Within PBEsol on rescaled r2SCAN geometries, a freestanding 1.14 nm thick membrane with (110) surface orientation, made of titanium disilicide [Cmcm, orthorhombic] (20-layer slab, Si-terminated on both sides, outermost Si–Si interlayer spacing 0.40 Å before relaxation, transport along [1-10] at 300 K) (remark: not checked against measurements) is found to have a ballistic conductance per unit width at E − E_F = -0.2 eV of 2.95 G₀/nm, a ballistic conductance per unit width at E − E_F = -0.1 eV of 2.74 G₀/nm, a ballistic conductance per unit width at E − E_F = +0.1 eV of 3.97 G₀/nm and a ballistic conductance per unit width at E − E_F = +0.2 eV of 3.45 G₀/nm.
A free-standing 0.8 nm thick (10-10) film of Pd2Al3 [P-3m1] (7 atomic layers, both faces Al-terminated, 300 K, current along [0001]) was studied in PBEsol on rescaled r2SCAN geometries (remark: not checked against measurements), where its ballistic conductance per unit width equals 3.17 G₀/nm, its ballistic conductance per unit cross-sectional area equals 0.306 ×10¹⁵ S/m², its bulk-normalized ballistic conductance per area equals 0.665 and its fraction of bulk conductivity at the same constant scattering time equals 0.515.
Within RPBE on rescaled r2SCAN geometries, a freestanding 0.8 nm thick membrane with (100) surface orientation, made of copper dialuminide [I4/mcm, tetragonal] (8-layer slab, Al-terminated on both sides, outermost Al–Al interlayer spacing 1.09 Å before relaxation, ordered O adlayer on the top surface at 3.5 atoms/nm², transport along [010] at 300 K) (remark: not checked against measurements; partly reconstructed from the ideal cut) is found to have a ballistic conductance per unit width at E − E_F = -0.2 eV of 5.80 G₀/nm, a ballistic conductance per unit width at E − E_F = -0.1 eV of 5.32 G₀/nm, a ballistic conductance per unit width at E − E_F = +0.1 eV of 5.64 G₀/nm and a ballistic conductance per unit width at E − E_F = +0.2 eV of 5.55 G₀/nm.
A freestanding 3.02 nm thick membrane with (0001) surface orientation, made of molybdenum phosphide [P-6m2, hexagonal] (19 atomic layers, Mo-terminated on both sides, ordered O adlayer of 5.5 atoms/nm² on the top surface, T = 300 K, transport along [1-100]) was studied in PBEsol on rescaled r2SCAN geometries (remark: not checked against measurements), where its ballistic conductance per unit width at E − E_F = -0.2 eV equals 22.3 G₀/nm, its ballistic conductance per unit width at E − E_F = -0.1 eV equals 22.5 G₀/nm, its ballistic conductance per unit width at E − E_F = +0.1 eV equals 21.3 G₀/nm and its ballistic conductance per unit width at E − E_F = +0.2 eV equals 20.6 G₀/nm.
Within r2SCAN, a freestanding 0.46 nm thick membrane with (0001) surface orientation, made of titanium [P6_3/mmc, hexagonal] (2 atomic layers thick, [1-100] transport direction, T = 300 K) (remark: not checked against measurements; magnetic here, unlike the bulk, perhaps spuriously) is found to have a ballistic conductance per unit width of 2.52 G₀/nm, a ballistic conductance per unit cross-sectional area of 0.420 ×10¹⁵ S/m², a bulk-normalized ballistic conductance per area of 0.707, a fraction of bulk conductivity at the same constant scattering time of 0.651 and a ballistic conductance fraction max(G↑, G↓)/(G↑ + G↓) of 50 %.
A freestanding 1.87 nm thick membrane with (110) surface orientation, made of tantalum nitride [Fm-3m, cubic] (12 atomic layers thick, [1-10] transport direction, T = 300 K) was studied in r2SCAN (remark: not checked against measurements; magnetic here, unlike the bulk, perhaps spuriously), where its ballistic conductance per unit width equals 12.1 G₀/nm, its ballistic conductance per unit cross-sectional area equals 0.501 ×10¹⁵ S/m², its bulk-normalized ballistic conductance per area equals 0.304, its fraction of bulk conductivity at the same constant scattering time equals 0.172 and its G↑/(G↑ + G↓) in the ballistic limit (↑ = majority spin) equals 51 %.
Within PBEsol + non-self-consistent spin-orbit coupling on rescaled r2SCAN geometries, a free-standing 3.03 nm thick (111) film of OsAl [Pm-3m] (35 atomic layers, both faces Al-terminated, 300 K, current along [1-21]) (remark: not checked against measurements) is found to have a ballistic conductance per unit width at E − E_F = -0.2 eV of 34.1 G₀/nm, a ballistic conductance per unit width at E − E_F = -0.1 eV of 32.5 G₀/nm, a ballistic conductance per unit width at E − E_F = +0.1 eV of 27.5 G₀/nm and a ballistic conductance per unit width at E − E_F = +0.2 eV of 26.6 G₀/nm.
Within r2SCAN, a freestanding 0.4 nm thick membrane with (11-20) surface orientation, made of Al3Ni2 [P-3m1, trigonal] (2 atomic layers thick, [0001] transport direction, T = 300 K) (remark: not checked against measurements) is found to have a ballistic conductance per unit width at E − E_F = -0.2 eV of 6.27 G₀/nm, a ballistic conductance per unit width at E − E_F = -0.1 eV of 6.18 G₀/nm, a ballistic conductance per unit width at E − E_F = +0.1 eV of 4.98 G₀/nm and a ballistic conductance per unit width at E − E_F = +0.2 eV of 4.77 G₀/nm.
A free-standing 5.38 nm thick (001) film of Al3Zr [I4/mmm] (D023 structure, 37 atomic layers, both faces Al-terminated and cut 2.14 Å above the next Al/Zr layer, 300 K, current along [010]) was studied in PBEsol on rescaled r2SCAN geometries (remark: not checked against measurements), where its ballistic conductance per unit width equals 30.5 G₀/nm, its ballistic conductance per unit cross-sectional area equals 0.440 ×10¹⁵ S/m², its bulk-normalized ballistic conductance per area equals 0.997 and its fraction of bulk conductivity at the same constant scattering time equals 0.937.
Within PBEsol + non-self-consistent spin-orbit coupling on rescaled r2SCAN geometries, a free-standing 1.86 nm thick (101) film of Ru2Al3 [I4/mmm] (31 atomic layers, both faces Al-terminated and cut 0.58 Å above the next Al layer, 300 K, current along [1-1-1]) (remark: not checked against measurements) is found to have a ballistic conductance per unit width at E − E_F = -0.2 eV of 5.99 G₀/nm, a ballistic conductance per unit width at E − E_F = -0.1 eV of 6.98 G₀/nm, a ballistic conductance per unit width at E − E_F = +0.1 eV of 5.54 G₀/nm and a ballistic conductance per unit width at E − E_F = +0.2 eV of 4.76 G₀/nm.
Within PBEsol on rescaled r2SCAN geometries, a free-standing 0.48 nm thick (110) film of HfN [Fm-3m] (3 atomic layers, 300 K, current along [001]) (remark: not checked against measurements) is found to have a ballistic conductance per unit width of 3.87 G₀/nm, a ballistic conductance per unit cross-sectional area of 0.631 ×10¹⁵ S/m², a bulk-normalized ballistic conductance per area of 0.585, a fraction of bulk conductivity at the same constant scattering time of 0.238 and a G↑/(G↑ + G↓) in the ballistic limit (↑ = majority spin) of 51 %.
A freestanding 0.74 nm thick membrane with (100) surface orientation, made of dinickel silicide [Pnma, orthorhombic] (18-layer slab, Ni-terminated on both sides, outermost Ni–Ni interlayer spacing 0.63 Å before relaxation, transport along [001] at 300 K) was studied in RPBE on rescaled r2SCAN geometries (remark: not checked against measurements), where its ballistic conductance per unit width equals 5.02 G₀/nm, its ballistic conductance per unit cross-sectional area equals 0.515 ×10¹⁵ S/m², its bulk-normalized ballistic conductance per area equals 0.874 and its fraction of bulk conductivity at the same constant scattering time equals 0.589.
A freestanding 1.28 nm thick membrane with (100) surface orientation, made of nickel monosilicide [Pnma, orthorhombic] (20 atomic layers, Si termination top and bottom, bulk-truncated d_12(Si–Ni) = 0.87 Å, ordered N adatoms (5.4 nm⁻²) on the top face only, 300 K, I ∥ [010]) was studied in r2SCAN (remark: not checked against measurements; partly reconstructed from the ideal cut; magnetic here, unlike the bulk, perhaps spuriously; functionals differ widely on its moments), where its ballistic conductance per unit width at E − E_F = -0.2 eV equals 8.82 G₀/nm, its ballistic conductance per unit width at E − E_F = -0.1 eV equals 9.36 G₀/nm, its ballistic conductance per unit width at E − E_F = +0.1 eV equals 8.77 G₀/nm and its ballistic conductance per unit width at E − E_F = +0.2 eV equals 8.68 G₀/nm.
Within r2SCAN, a free-standing 0.69 nm thick (100) film of NbAs [I41md] (4 atomic layers, with 2.4 F atoms/nm² adsorbed in an ordered layer on the top face, 300 K, current along [010]) (remark: not checked against measurements; a slightly lower magnetic state may exist) is found to have a ballistic conductance per unit width of 2.85 G₀/nm, a ballistic conductance per unit cross-sectional area of 0.318 ×10¹⁵ S/m², a bulk-normalized ballistic conductance per area of 6.31 and a fraction of bulk conductivity at the same constant scattering time of 2.92.
A freestanding 1.46 nm thick membrane with (110) surface orientation, made of platinum dialuminide [Fm-3m, cubic] (7 atomic layers thick, [1-10] transport direction, T = 300 K) was studied in RPBE on rescaled r2SCAN geometries (remark: not checked against measurements), where its ballistic conductance per unit width equals 12.5 G₀/nm, its ballistic conductance per unit cross-sectional area equals 0.654 ×10¹⁵ S/m², its bulk-normalized ballistic conductance per area equals 0.756 and its fraction of bulk conductivity at the same constant scattering time equals 0.579.
Within RPBE on rescaled r2SCAN geometries, a freestanding 1.1 nm thick membrane with (100) surface orientation, made of purple plague [Fm-3m, cubic] (7 atomic layers thick, Al-terminated top and bottom, current in the [001] direction at 300 K) (remark: not checked against measurements) is found to have a ballistic conductance per unit width of 11.4 G₀/nm, a ballistic conductance per unit cross-sectional area of 0.794 ×10¹⁵ S/m², a bulk-normalized ballistic conductance per area of 1.09 and a fraction of bulk conductivity at the same constant scattering time of 0.909.
A freestanding 1.12 nm thick membrane with (110) surface orientation, made of tungsten [Im-3m, cubic] (thickness: 5 atomic layers, top-side adsorbate: ordered N at 7 atoms/nm², temperature: 300 K, transport direction: [1-1-1]) was studied in r2SCAN (remark: not checked against measurements), where its ballistic conductance per unit width at E − E_F = -0.2 eV equals 11.5 G₀/nm, its ballistic conductance per unit width at E − E_F = -0.1 eV equals 11.7 G₀/nm, its ballistic conductance per unit width at E − E_F = +0.1 eV equals 11.1 G₀/nm and its ballistic conductance per unit width at E − E_F = +0.2 eV equals 11.4 G₀/nm.
Within r2SCAN, a free-standing 0.23 nm thick (100) film of ZrN [Fm-3m] (1 atomic layer, 300 K, current along [011]) (remark: not checked against measurements; magnetic here, unlike the bulk, perhaps spuriously; functionals differ widely on its moments; another spin state competes) is found to have a ballistic conductance per unit width of 2.21 G₀/nm, a ballistic conductance per unit cross-sectional area of 0.746 ×10¹⁵ S/m², a bulk-normalized ballistic conductance per area of 0.661, a fraction of bulk conductivity at the same constant scattering time of 0.389 and a G↑/(G↑ + G↓) in the ballistic limit (↑ = majority spin) of 77 %.
A free-standing 0.85 nm thick (100) film of Mo2N [I41/amd] (4 atomic layers, 300 K, current along [001]) was studied in PBEsol on rescaled r2SCAN geometries (remark: not checked against measurements), where its ballistic conductance per unit width at E − E_F = -0.2 eV equals 5.35 G₀/nm, its ballistic conductance per unit width at E − E_F = -0.1 eV equals 4.54 G₀/nm, its ballistic conductance per unit width at E − E_F = +0.1 eV equals 4.80 G₀/nm and its ballistic conductance per unit width at E − E_F = +0.2 eV equals 6.10 G₀/nm.
A free-standing 1.78 nm thick (0001) film of Re [P63/mmc] (8 atomic layers, 300 K, current along [11-20]) was studied in PBEsol on rescaled r2SCAN geometries (remark: not checked against measurements), where its ballistic conductance per unit width equals 23.8 G₀/nm, its ballistic conductance per unit cross-sectional area equals 1.04 ×10¹⁵ S/m², its bulk-normalized ballistic conductance per area equals 0.897 and its fraction of bulk conductivity at the same constant scattering time equals 0.988.
Within PBEsol on rescaled r2SCAN geometries, a free-standing 1.48 nm thick (0001) film of VSi2 [P6222] (7 atomic layers, 300 K, current along [10-10]) (remark: not checked against measurements) is found to have a ballistic conductance per unit width of 7.09 G₀/nm, a ballistic conductance per unit cross-sectional area of 0.373 ×10¹⁵ S/m², a bulk-normalized ballistic conductance per area of 0.879, a fraction of bulk conductivity at the same constant scattering time of 0.882 and a G↑/(G↑ + G↓) in the ballistic limit (↑ = majority spin) of 46 %.
Within PBEsol on rescaled r2SCAN geometries, a freestanding 1.04 nm thick membrane with (0001) surface orientation, made of Al3Pt2 [P-3m1, trigonal] (atomic layers: 10, termination: Al on Pt (both faces), unrelaxed first interlayer spacing: 0.97 Å, temperature: 300 K, current direction: [11-20]) (remark: not checked against measurements) is found to have a ballistic conductance per unit width of 6.18 G₀/nm, a ballistic conductance per unit cross-sectional area of 0.462 ×10¹⁵ S/m², a bulk-normalized ballistic conductance per area of 0.952 and a fraction of bulk conductivity at the same constant scattering time of 0.931.
A free-standing 1.66 nm thick (101) film of IrSi [Pnma] (24 atomic layers, both faces Ir-terminated and cut 0.21 Å above the next Si layer, 300 K, current along [010]) was studied in r2SCAN (remark: not checked against measurements; magnetic here, unlike the bulk, perhaps spuriously; functionals differ widely on its moments), where its ballistic conductance per unit width at E − E_F = -0.2 eV equals 11.4 G₀/nm, its ballistic conductance per unit width at E − E_F = -0.1 eV equals 12.9 G₀/nm, its ballistic conductance per unit width at E − E_F = +0.1 eV equals 12.7 G₀/nm and its ballistic conductance per unit width at E − E_F = +0.2 eV equals 12.8 G₀/nm.
A free-standing 1.13 nm thick (111) film of Pt [Fm-3m] (5 atomic layers, with 7.5 O atoms/nm² adsorbed in an ordered layer on the top face, 300 K, current along [1-21]) was studied in r2SCAN on rescaled PBEsol geometries (remark: not checked against measurements), where its ballistic conductance per unit width at E − E_F = -0.2 eV equals 19.0 G₀/nm, its ballistic conductance per unit width at E − E_F = -0.1 eV equals 18.8 G₀/nm, its ballistic conductance per unit width at E − E_F = +0.1 eV equals 15.7 G₀/nm and its ballistic conductance per unit width at E − E_F = +0.2 eV equals 14.7 G₀/nm.